## ordered Mo₀.₅W₁.₅Ta (#123)
PBEsol+DMFT results
largest lasting moment of a d shell in the paramagnet: 0.082 μB
largest instantaneous moment of a d shell: 1.717 μB
mass enhancement of the quasiparticles: 1.010

## Hf₂NiSi₂ (#71), on the lattice of Hf2PdSi2
PBEsol+DMFT results
largest lasting moment of a d shell in the paramagnet: 0.077 μB
largest instantaneous moment of a d shell: 1.023 μB
mass enhancement of the quasiparticles: 1.113

## ZrVI6 (P-31m), at 8 GPa
PBEsol+DMFT results
remark: not the ground state
largest lasting moment of a d shell in the paramagnet: 2.910 μB
largest instantaneous moment of a d shell: 3.088 μB

## ZnNbF₆ (#149), at 20 GPa
PBEsol+DMFT results
largest lasting moment of a d shell in the paramagnet: 0.930 μB
largest instantaneous moment of a d shell: 1.314 μB

## MnInAl₂ (#139)
PBEsol+DMFT results
largest lasting moment of a d shell in the paramagnet: 2.149 μB
largest instantaneous moment of a d shell: 2.700 μB

## Ti₂S (#194)
PBEsol+DMFT results
largest lasting moment of a d shell in the paramagnet: 0.103 μB
largest instantaneous moment of a d shell: 1.616 μB
mass enhancement of the quasiparticles: 1.198

## NbN (#221)
PBEsol+DMFT results
largest lasting moment of a d shell in the paramagnet: 0.123 μB
largest instantaneous moment of a d shell: 1.620 μB
mass enhancement of the quasiparticles: 1.104

## NbFe₂ (#139)
PBEsol+DMFT results
largest lasting moment of a d shell in the paramagnet: 1.398 μB
largest instantaneous moment of a d shell: 2.134 μB

## CaIrCoSi₂ (#119)
PBEsol+DMFT results
largest lasting moment of a d shell in the paramagnet: 0.059 μB
largest instantaneous moment of a d shell: 1.355 μB
mass enhancement of the quasiparticles: 1.122

## Ba₃FeBi₂O₉ (#164), +6.75% shear strain between [11-20] and [1-100]
PBEsol+DMFT results
largest lasting moment of a d shell in the paramagnet: 4.436 μB
largest instantaneous moment of a d shell: 4.503 μB

## MnAl (Pm-3m), +0.8% biaxial strain in the (110) plane
PBEsol+DMFT results
largest lasting moment of a d shell in the paramagnet: 2.555 μB
largest instantaneous moment of a d shell: 2.962 μB

## PdS₂F (#20)
PBEsol+DMFT results
largest lasting moment of a d shell in the paramagnet: 0.080 μB
largest instantaneous moment of a d shell: 0.982 μB
mass enhancement of the quasiparticles: 1.119